{"compound": "SnPd6Sb2", "space_group": "P-62m, hexagonal", "method": "r²SCAN", "calculated band gap in the presence of spin-orbit coupling [eV]": 0.00}